{"compound": "orthorhombic Ga3Bi", "space_group": "Pbcm", "method": "r²SCAN+rVV10, for its lowest face", "surface formation energy per unit area [J/m²]": 0.24, "Φ [eV]": 4.15}
{"compound": "orthorhombic LuBeCrO4", "space_group": "Pnma", "method": "r²SCAN, for its lowest face", "surface formation energy per unit area [J/m²]": 1.85, "E_vac − E_VBM for this surface [eV]": 5.04}